DFT results

the gas-phase oxidative addition Pt(PF3)3 + CH3CH2I → Pt(C2H5)I(PF3)3 by ωB97X-D3(BJ) => activation entropy at 298 K and 1 bar (from separated reactants, singlet path) -177.6 J/(mol K), zero-point contribution to the activation enthalpy (from separated reactants, singlet path) -0.4 kJ/mol
reaction of SnCl2 with HI to form SnClI and HCl in the gas phase by ωB97X-D3(BJ) => activation entropy at 298 K and 1 bar (from separated reactants, singlet path) -138.8 J/(mol K), zero-point contribution to the activation enthalpy (from separated reactants, singlet path) -1.7 kJ/mol
gas-phase oxidative addition Mo(EtCp)2 + Si2H6 → Mo(EtCp)2(SiH3)2 by ωB97X-D3(BJ) => activation entropy at 298 K and 1 bar (from separated reactants, triplet path) -181.8 J/(mol K), zero-point contribution to the activation enthalpy (from separated reactants, triplet path) 7.3 kJ/mol
the gas-phase protolysis SiH(CH3)2(OH) + H2O → SiH(CH3)(OH)2 + CH4 by ωB97X-D3(BJ) => activation entropy at 298 K and 1 bar (from separated reactants, singlet path) -166.7 J/(mol K), zero-point contribution to the activation enthalpy (from separated reactants, singlet path) 2.3 kJ/mol
gas-phase abstraction Ru(cod)(CO)3 + NH2 → Ru(cyclo[CH2CH2CHCHCH2CHCHCH])(CO)3 + NH3, cod: 1,5-cyclooctadiene by ωB97X-D3(BJ) => activation entropy at 298 K and 1 bar (from separated reactants, doublet path) -138.8 J/(mol K), zero-point contribution to the activation enthalpy (from separated reactants, doublet path) -3.2 kJ/mol
reaction of WO2Cl2 with CH3CH2OH to form WO2(CH3CH2O)Cl and HCl in the gas phase by ωB97X-D3(BJ) => activation entropy at 298 K and 1 bar (from separated reactants, singlet path) -171.3 J/(mol K), zero-point contribution to the activation enthalpy (from separated reactants, singlet path) -9.1 kJ/mol
gas-phase abstraction Cu(P(CH3)3)(acac) + H → Cu(CH3C(O)CHC(CH2)O)(P(CH3)3) + H2, acac: acetylacetonate by ωB97X-D3(BJ) => activation entropy at 298 K and 1 bar (from separated reactants, doublet path) -93.1 J/(mol K), zero-point contribution to the activation enthalpy (from separated reactants, doublet path) -6.5 kJ/mol
gas-phase abstraction reaction of HfCl4 with GeH3 to give HfCl3 and GeH3Cl by ωB97X-D3(BJ) => activation entropy at 298 K and 1 bar (from separated reactants, doublet path) -135.1 J/(mol K), zero-point contribution to the activation enthalpy (from separated reactants, doublet path) 10.0 kJ/mol